CrMo4Ta3(110) surface in P4/mmm, #123, thickness t = 6.7 Å by HSE06 => calculated VBM–CBM gap 0.0 eV
AuPt3(110) surface in P4/mmm, #123, thickness t = 5.9 Å by vdW-DF3-opt1 => calculated VBM–CBM gap 0.0 eV
AcAsOZn in P4/nmm, #129 by HSE06 => calculated VBM–CBM gap 1.2 eV
SnS2 in Pa-3 by M05-2X => calculated VBM–CBM gap 1.3 eV; vs experimental value: SnS2 (P-3m1): band gap 2.31 eV
AgS2 in Fmmm, #69, free-standing 2D crystal, 2 monolayers by MVS (remark: doubtful: the gap is so narrow that the bands may be crossed or inverted) => calculated VBM–CBM gap 0.1 eV
InPdPtY, slab cut parallel to the (110) plane, around 12 angstroms thick, outermost indium swapped out for gallium by HISS => calculated VBM–CBM gap 0.0 eV
Sc4GaC2Sb in P-6m2, (11-20) surface, 5.0 Å film by r2SCAN+SOC => calculated VBM–CBM gap 0.0 eV
GaPdRhZn in P4mm, #99 by r2SCAN => calculated VBM–CBM gap 0.0 eV